First-principles data

gas-phase reaction GeCl2(thf) → GeCl2 + THF, thf: tetrahydrofuran
functional: r2SCAN-D4//PBE0-D3(BJ)
remark: not checked against measurements
bond dissociation enthalpy at 298 K: 77.7 kJ/mol

amorphous oxide of In and Ga in the atomic ratio 1:1, O atom (bonded to 3 In and 1 Ga; 2.96 Å from the defect) at interstitial H (charge +1; as a hydroxyl; nearest metals In at 2.7 Å, In at 2.7 Å, In at 2.9 Å, Ga at 2.9 Å and In at 3.0 Å)
functional: LAK on r2SCAN geometries
remark: such values missed their lab check; a learned potential made the glass
¹⁷O QCC (C_Q): 1.23 MHz

diamond-cubic Ge, substitutional Ag (Ag(Ge)), net spin 1 μB at charge -2 and 0 μB at charge -3
functional: hybrid DFT (HSE06)
remark: from an extrapolated curve; such barriers missed their lab check, and real ones can be far lower
classical barrier for hole capture at charge state -3 (configuration-coordinate diagram): 1.52 eV

a Si dangling bond (backed by two Si and one O) with added F near the interface of HfO2 on Si(001), 0.6 Å into the Si from interface 2, the lower (001) face of Si against HfO2
functional: HISS
remark: one site in one model; the site was built around H, so may be tight; a lower structure may be missing; not checked against measurements
energy of the passivation reaction with respect to free F2 molecules, for a Fermi level at the center of the Si bandgap (negative values exothermic): -5.65 eV
reaction energy for passivation by HF with release of 1/2 H2 (EF at Si mid-gap, negative = exothermic): -2.61 eV

gaseous SnMe2F, name: fluorodimethyltin
functional: ωB97M-V without VV10//ωB97X-D3(BJ)
remark: not checked against measurements
isotropic static electronic polarizability: 10.4 Å^3

cubic Si (Fd-3m), Si knock-on, bonded to 4 Si, 144-atom cell at 0 K, kicked along [1 0.47 0.85], 16° from pointing at a bonded neighbour, on a line that passes 0.7 Å from the Si atom 2.3 Å ahead
functional: r2SCAN molecular dynamics
maximum kinetic energy of any atom other than the PKA at a recoil energy of 6.91 eV: 3.6 eV
maximum kinetic energy of any atom other than the PKA at a recoil energy of 8.29 eV: 4.4 eV
maximum kinetic energy of any atom other than the PKA at a recoil energy of 9.95 eV: 5.4 eV
maximum kinetic energy of any atom other than the PKA at a recoil energy of 11.9 eV: 6.7 eV
maximum kinetic energy of any atom other than the PKA at a recoil energy of 13.1 eV: 7.4 eV
maximum kinetic energy of any atom other than the PKA at a recoil energy of 14.3 eV: 8.2 eV

rutile TiO2 with 2 La for Ti and 1 W for Ti in 8 formula units, lowest arrangement found, stress-free, space group P1, the ideal rutile cell's axes a ≤ b, single domain at 0 K and fixed strain
functional: DFT-PBEsol
remark: the same calculation in r2SCAN+rVV10 missed its lab check; the rutile cell is partly reconstructed; undoped rutile TiO2 comes out much too soft
smallest eigenvalue of the static dielectric tensor: 15.6
second-largest principal static dielectric constant: 21.7
largest eigenvalue of the static dielectric tensor: 44.4

amorphous Al2O3 with an orthorhombic Hf0.5Zr0.5O2(100) overlayer, Al atom (bonded to 4 O at 1.76 to 1.83 Å; 3.3 Å from the defect's centre; 3.8 Å into the amorphous Al2O3 from the interface) at interstitial H (charge +1; 1.5 Å into the amorphous Al2O3 from the interface) in a stack
functional: PBEsol ΔSCF on HSE06 geometries
remark: atoms' shifts narrowly missed their lab check; one small model of the interface; the alloy is an ordered stand-in; the frozen core made Al's shifts 12% off in test molecules
ΔEB(Al 2p) referenced to the average line position inside the a-Al2O3 layer without the defect: 0.18 eV
initial-state term of the Al 2p XPS chemical shift, measured from the mean peak position within the amorphous Al2O3 layer of the model without the defect: 0.21 eV
Al 2p final-state shift, referenced to the mean peak position in the interior of the pristine amorphous Al2O3: -0.03 eV

fourth transition state in the aqueous cleavage of the Si-O bond of SiF3-OGe(OH)3 (a cluster model of SiGe's oxide) by acid hydrolysis with H3O⁺, 3 further explicit waters, etchant at 1 mol/L, associative path; at this point: Si-O breaks
functional: ωB97M-V/SMD//B3LYP-D4
Wiberg bond order between the central Si and the leaving O: 0.24
IAO-derived charge of the silicon center: 2.06 e
leaving-oxygen IAO charge: -0.81 e

H atom elimination from TeHI upon gas-phase electron capture to leave the TeI⁻ anion
functional: r2SCAN-D4//ωB97X-D3(BJ)
remark: not checked against measurements
thermodynamic threshold energy at 0 K: 0.17 eV

gas-phase reaction Ti(OMe)3(OEt) → Ti(OMe)2(OEt) + OMe
functional: ωB97M-V//PBE0-D3(BJ)
remark: not checked against measurements; unsure, as CCSD(T) disagrees
bond dissociation enthalpy at 298 K: 371.6 kJ/mol
Gibbs free energy of reaction at 298 K and 1 bar: 316 kJ/mol
Gibbs free energy of reaction at 500 K and 1 bar: 276 kJ/mol
Gibbs free energy of reaction at 700 K and 1 bar: 235 kJ/mol

diamond:B (Fd-3m host, 1.56% B occupancy of the C sites, 2.8×10²¹ dopants per cm³), periodic array of neutral dopants, at the undoped r2SCAN lattice, no spin-orbit coupling
functional: LAK on r2SCAN geometries
remark: the same calculation in HSE06 missed its lab check
calculated band-gap change ΔEg for jellium hole doping of the pure host to the same carrier concentration: 0.027 eV
Drude effective mass of the pure host with as many valence-band holes on a homogeneous negative background: 0.514 m_0
unscreened plasma frequency ħω_p (undoped host, same hole density, compensating jellium): 2.73 eV

protonolysis reaction AlCl3 + (CH3)2NNH2 → Al(CH3N(CH3)NH)Cl2 + HCl in the gas phase
functional: ωB97X-D3(BJ)
d(Al–N) of the new bond in the first product: 1.79 angstrom
Al-N Mayer BO (bond formed, product 1): 1.52
partial atomic charge (Hirshfeld) on Al in product 1: 0.48 e
r_H–Cl (new bond in product 2): 1.28 angstrom
Mayer bond order (MBO) of the newly formed H–Cl bond in the second product: 0.99

polar orthorhombic (Pca21) HfO2 with Zr on 75% of the cation sites, stress-free, one quasi-random Zr24Hf8O64 cell, uniform polarization reversal through the tetragonal structure
functional: DFT (r2SCAN)
remark: the same calculation in r2SCAN+rVV10 missed its lab check; real films switch at far lower fields
intrinsic Ec from the steepest slope of the path (forward): 12.4 MV/cm
intrinsic coercive field from the maximum slope of the switching path, backward: 12.3 MV/cm

otherwise hydrogen-covered silicon (001)-(2×1) surface, reaction SiHCl3(g) → SiHCl2* + Cl* (dissociative adsorption) at the two atoms of one dimer (bare Ge and bare Ge), 2.36 nm² cell
functional: r2SCAN+rVV10
d_Si-Ge (new bond, final state): 2.37 angstrom
d_Cl-Ge (new bond, final state): 2.19 angstrom

cubic GaSb (F-43m), 3-layer microtwin on (111), both faces together
functional: DFT (r2SCAN)
remark: not checked against measurements
planar fault energy: 45.8 mJ/m²
unrelaxed fault energy: 47.5 mJ/m²

bare NiAl (110) substrate, O atom (bonded to C, and to Al of the surface) of intact adsorbed acetic acid, coverage 1.08 per nm²
functional: PBEsol ΔSCF on r2SCAN+rVV10 geometries
remark: its lab check passed, but had no case like this; at best metastable, as a reacted form is lower
Fermi-referenced O 1s XPS binding energy calibrated to a single measured peak: 532.74 eV

non-crystalline Si3N4 functionalized with NH2 at 4.3 groups/nm² and NH at 4.3 groups/nm², C atom (in C3H9Si; bonded to 3 H and Si; one of 3 alike) of reacted SiHMe3 (split into C3H9Si (on N) and H (on Si)), coverage 0.86 per nm²
functional: r2SCAN on r2SCAN+rVV10 geometries
remark: one small patch, and a learned potential made the glass; the surface is metastable, as it has a lower form; other products may be lower
ground-state QTAIM charge of C: -0.70 e
Q_Bader of C (final state, incl. core-hole charge): -1.41 e
number of electrons gained by the adsorbate on core-hole formation from Bader analysis, which overestimates the charge transfer: 0.09
range (max − min) of C 1s shifts over like atoms in the initial-state approximation: 0.19 eV

4H-SiC, P-O pair (P(Si)–O(i)), in its lowest form at each charge
functional: DFT (r2SCAN)
remark: not checked against measurements
minimum principal component of the elastic dipole tensor, charge state +1, Fermi level at the valence band maximum (positive for expansion): 0.8 eV
middle eigenvalue of the elastic dipole tensor, charge state +1, EF at the valence band maximum (positive for lattice expansion): 6.1 eV
P1 in the +1 charge state for EF = Ev (elastic dipole principal values ordered P1 ≥ P2 ≥ P3, positive for dilatation of the crystal): 24.4 eV

cubic BN (F-43m), Na in an interstitial position (Na(i))
functional: DD-RSH-CAM
remark: this charge state isn't settled
d_min(Na–B), q = -1: 1.80 angstrom

hexagonal La2O3 (P-3m1), interstitial Ru
functional: DD-RSH-CAM
d_min(Ru–O), q = +5: 1.94 angstrom
d_min(Ru–O), q = +4: 1.94 angstrom
d_min(Ru–O), q = +3: 2.11 angstrom
d_min(Ru–O), q = +2: 2.18 angstrom
d_min(Ru–O), q = +1: 2.20 angstrom
d_min(Ru–O), q = 0: 2.10 angstrom

wurtzite Al0.83Sc0.17N doped with 4.17% Lu on the cation sites, stress-free, one quasi-random Al38Sc8Lu2N48 cell
functional: DFT (LDA)
longitudinal bulk acoustic wave velocity along the c axis, open circuit: 8.92 km/s

subsurface interstitial O under the Rh(111) surface, the most weakly bound atom of an adsorbed layer of 10.6 O atoms/nm² (6 per cell), with the others left on the surface, most stable site up to 2.15 Å deep
functional: BEEF-vdW on rescaled rev-vdW-DF2 geometries
remark: the same calculation in rev-vdW-DF2 missed its lab check on pure metals
ΔE vs. O(ads): 1.53 eV

hydroxylated monoclinic HfO2(-111), with 2.3 terminal OH and 2.3 bridging OH per nm², Hf atom (in HfI3; bonded to 3 I, and to 3 O of the surface) of the adsorbed product of the step O-H* + HfI4 → O-HfI3* + HI, coverage 0.76 per nm²
functional: HSE06 ΔSCF on r2SCAN+rVV10 geometries
remark: its lab check passed, but had no case like this; its calibration, in a metal, may not carry over; the product may have lower forms; less sure for a transition metal in a compound
Hf 4f7/2 binding energy (referenced to the vacuum level of the adsorbate-free surface, calibrated to one measured line): 21.69 eV